Computed values

SrYIr₄ (F-43m), scandium replacing yttrium, 1 in every 4 substituted by DFT-r2SCAN -> lattice constant a 7.593 Å, ⟨d⟩ from the doped site to its 16 NNs 3.139 Å, per-atom volume change ΔV/V0 -0.781 %
Sr₃As₂P (P-62m) by MACE-MPA-0 (machine-learned potential) -> volume per atom 30.0 Å³ per atom